Within r²SCAN+SOC, Zn_{Al} in ordered Sc0.5In0.25Al0.25N in Cmmm (1 in 6) is found to have a substitution energy E_sub of 3.60 eV.
Within DFT-r2SCAN, Y2ScCu3(101) in P4/mmm (6.4 Å film) is found to have a surface energy per unit area of 1.48 J/m2.
Neutral P_{As} (site 1 of 2) in ordered NbAs0.375P0.625 in Cmm2 (32-atom cell) was studied in DFT-r2SCAN, where its density of states within about 0.4 eV of the Fermi energy equals 0.250 states/eV per atom.
BaAlGeF(101) in P4/nmm (7.7 Å film) was studied in DFT-HSE06, where its EA equals 1.97 eV.
chromium tetraphosphide in C2/c was studied in DFT-r2SCAN, where its volume equals 14.9 Å^3/atom.
Neutral V_{N} (next to 3 Hf, 1 Sc and 2 Zr) in ScHf2ZrN4 in P2/m (32-atom cell) was studied in DFT-PBEsol, where its density of states within about 0.4 eV of the Fermi energy equals 0.277 states/eV per atom.
Within DFT-r2SCAN, a neutral Au vacancy in AuAgIn4 in P4/mmm (24-atom cell) is found to have a mean outward relaxation of the nearest neighbours around the defect of -0.132 Å and a maximum host-atom displacement of 0.132 Å.
Within DFT-HSE06, neutral V_{Ge} in SrMg2PtGe in I4mm (25-atom cell) is found to have a density of states within about 0.4 eV of the Fermi energy of 0.337 states/eV per atom.
Within rev-vdW-DF2, Te_{Co} in PtCoO2 delafossite (1 in 7) (remark: doubtful: it includes the strain energy of another functional's geometry) is found to have a substitution energy E_sub of 4.39 eV.
L12 Pt3Ag(311) in Pm-3m (5.9 Å film) was studied in DFT-PBEsol, where its density of states within about 0.2 eV of the Fermi energy equals 1.185 states/eV per atom.
Neutral V_{Zn} in Ca2RhZn3 in R-3m (24-atom cell) was studied in DFT-PBEsol, where its density of states within about 0.4 eV of the Fermi energy equals 0.564 states/eV per atom.
ordered ScTa0.5Nb0.5Ge(001) in P-4m2 (22.1 Å film) was studied in r²SCAN+SOC, where its E_vac − EF equals 2.58 eV.
Neutral V_{Mg} in MgMn2Cl6 in C2/m (36-atom cell) was studied in rVV10 (remark: not the ground state), where its total magnetization of the cell equals 38 μB and its largest atomic spin magnetic moment equals 4.469 μB.
Zr3TiNi4Ge4 in P-43m was studied in r²SCAN+rVV10, where its volume equals 16.1 Å^3/atom.
Within SG4, HfIrAl5 in P4/mmm is found to have a density of states within about 0.4 eV of the Fermi energy of 0.343 states/eV per atom.
Within DFT-r2SCAN, Ba2AuP(110) in Fm-3m (11.0 Å film) is found to have a theoretical bandgap of 0.79 eV.